largely disordered Ba3Cd on amorphous ZrO2 with 4.5 O/nm² between them
functional: DFT-r2SCAN
remark: a learned potential made the glass; this method failed its lab check
eWF: 3.587 eV